Crystal, Symmetry, System, Method, Remark, Result
Al₄SeS₃Cl₄, P1, -, vdW-DF-cx, -, hole mass (harmonic mean over directions) 2.076 m_e
ZrTaMo₂, Fm3̄m, -, revTPSS, -, formation energy -0.05 eV per atom
Co2ZrGe2, I4/mmm, -, HSE03, without LO-TO splitting, highest zone-center phonon frequency 344 cm⁻¹
LuTaC₂, R3̄m, -, PET-OMat-S (machine-learned potential), -, bulk modulus 221 GPa
Co₂RhAl₃, Cmmm, on the lattice of Ru2RhAl3, PBEsol, without LO-TO splitting, highest zone-center phonon frequency 323 cm⁻¹
Li₂ZnSiS₄, I4̄, -, HSE06, -, calculated smallest direct gap 4.546 eV
Ca₂Rh₃Pt₂B₄, Fmmm, -, BEEF-vdW, -, volume 14.4 Å³ per atom
Sr2CaSbBrCl2, P4/mmm, -, PBEsol, -, formation energy -1.90 eV per atom
SrS2, I4/mcm, -, DD-r2SCANH, -, calculated smallest direct gap 3.667 eV
BeZnPb₂As₄, I4̄, -, MACE-MPA-0 (machine-learned potential), -, shear modulus (Hill average) 20.50 GPa; Young's modulus (Hill average) 54.94 GPa; elastic constant C11 72.00 GPa; elastic constant C12 47.92 GPa; elastic constant C13 48.22 GPa; elastic constant C33 82.91 GPa
Ge₂SiC, P3m1, -, PBEsol, -, lattice constant a 3.498 Å; lattice constant c 12.04 Å; density 4.824 g/cm³; mean distance to the nearest neighbour 2.106 Å
VSi4C5, P3m1, -, PET-OMat-S (machine-learned potential), -, shear modulus (Hill average) 126.8 GPa; Young's modulus (Hill average) 314.7 GPa; elastic constant C11 423.6 GPa; elastic constant C12 104.0 GPa; elastic constant C13 78.60 GPa; elastic constant C33 454.1 GPa